Simulation summary

crystal & space group & system & theory & result \\
\hline
YLi$_5$O$_4$ & No. 10 & - & r2SCAN meta-GGA & density 3.20 g/cm³; energy relative to competing phases 39 meV atom⁻¹; cohesive energy 4.76 eV/atom \\
Al$_2$Co$_3$Fe & No. 164 & double counting: fixed, bands: r2scan, kelvin: 600 & r2SCAN+DMFT at 600 K with a fixed double counting, paramagnetic & gap in the paramagnetic DMFT spectral function 0.0 eV; largest PM-state long-lived site magnetic moment along one axis calculated with DMFT 2.52 μ_B; largest single-axis instantaneous local moment from dynamical mean-field theory 2.75 μ_B \\
FeNa$_2$RbO$_3$ & No. 62 & - & r2SCAN+U & largest atomic magnetic moment 3.65 μ_B; magnetisation μ$_{0M}$ 0.00 T; energy gain of the FM state over the most stable alternative spin configuration -163 meV per magnetic atom \\
Rb2P2S6 & Immm & - & HSE06 hybrid DFT & calculated band gap E$_g$ 2.8 eV \\